- Ta (Im-3m), Mn substituting for Ta, 6.25% Mn: PBE lattice parameter a 3.289 Å, mean dopant-site bond length (CN = 8) 2.780 Å, relative variation of the volume per atom -2.405 %
- Si6BiGe5 (P1), far pair: PBEsol lattice parameter a 5.275 Å, b 7.729 Å, c lattice constant 14.91 Å, minimum Bi–Bi separation 7.204 Å
- GaAl₄Sb₅ (#8), Si_Sb (next to 2 Al and 2 Ga), on 1 of 15 sublattice sites: r2SCAN lattice parameter a 7.492 Å, b 21.75 Å, c lattice constant 4.330 Å, mean dopant-site bond length (CN = 4) 2.446 Å, relative variation of the volume per atom -1.755 %
- SiC₂N₄ (#224), Al_C, on 1 of 8 sublattice sites: PBE lattice parameter a 6.704 Å, mean dopant-site bond length (CN = 2) 1.682 Å, relative variation of the volume per atom 0.809 %
- RbNaHI (#99): PBE lattice parameter a 4.335 Å, c lattice constant 7.442 Å
- HfZrN₂ (#129), O_N (next to 1 Hf and 5 Zr), on 1 of 16 sublattice sites: PBEsol lattice parameter a 3.198 Å, c lattice constant 9.048 Å, mean dopant-site bond length (CN = 6) 2.319 Å, relative variation of the volume per atom 0.036 %
- yuanjiangite (AuSn): r2SCAN lattice parameter a 4.360 Å, c lattice constant 5.598 Å [measured: a = 4.322, c = 5.523 Å (hP4)]
- HfTiO4 (P-421m), Nb substituting for Ti, 1 in 4: LDA lattice parameter a 4.693 Å, c lattice constant 6.151 Å, mean dopant-site bond length (CN = 6) 1.988 Å, relative variation of the volume per atom 1.809 %
- Cd2ZnTe3 (P3m1): PBE lattice parameter a 4.574 Å, c lattice constant 11.25 Å, density ρ 5.483 g/cc, average distance from each atom to its closest neighbor 2.770 Å, shortest interatomic distance 2.675 Å
- TiNbSi₄ (#38): PBE lattice parameter a 3.594 Å, b 3.552 Å, c lattice constant 13.79 Å
- InAlO₃ (#161), Si_Al, on 1 of 8 sublattice sites: LDA lattice parameter a 5.119 Å, c lattice constant 13.11 Å, mean dopant-site bond length (CN = 6) 1.821 Å, relative variation of the volume per atom -0.417 %
- B₂NAs (#12): PBE lattice parameter a 13.13 Å, b 2.648 Å, c lattice constant 5.372 Å, density ρ 4.053 g/cc, average distance from each atom to its closest neighbor 1.637 Å, β (conventional cell) 104.0 deg